Computed values

Within PBEsol, TiAg3F7 in Cm, monoclinic is found to have an average volume per atom of 13.5 Å3/atom.

Within AM05, Bi3GaHf2 in P-4m2, tetragonal is found to have a mean density of states in a window of roughly ±0.2 eV centred on E_F of 0.464 states/eV per atom.

Zr3AlC in Pm-3m (on the lattice of Ti3AlC) was studied in r2SCAN, where its mean density of states in a window of roughly ±0.2 eV centred on E_F equals 0.298 states/eV per atom.

Within HSE06, AgCu2B in R3m, rhombohedral (remark: doubtful: the k-mesh, or the interpolation on it, may be too coarse) is found to have a mean density of states in a window of roughly ±0.2 eV centred on E_F of 0.292 states/eV per atom and a Fermi-surface average of v_F of 5.154 10⁵ m/s.

CoRh2Mo3 in P-6m2, hexagonal was studied in HSE06 (remark: doubtful: the run may have ended in a false, metastable or unconverged electronic or spin state), where its lowest Γ-point phonon frequency excluding acoustic modes (imaginary reported as negative) equals -437.2 cm⁻¹.

Within rev-vdW-DF2, TiLaSi in P4/nmm, tetragonal is found to have a calculated bandgap energy of 0.00 eV.

Within r2SCAN, HfFr2F6 in P-3m1, trigonal (remark: without LO-TO splitting) is found to have a maximum zone-center phonon frequency (no LO-TO splitting) of 578 cm⁻¹.

PtNiB2 in Pmn21 was studied in vdW-DF2, where its mean density of states in a window of roughly ±0.2 eV centred on E_F equals 0.424 states/eV per atom.